Calculated properties

We ran r²SCAN+U on BiCu3Co4O12 (Im-3) (remark: One compound that might be among its lowest competing phases, Cu5Co19O32 (structure by analogy, space group R3m, with 56 atoms in its primitive cell), went uncalculated, so the energy above the hull may be too low) and found that its energy above hull is 35 meV/atom.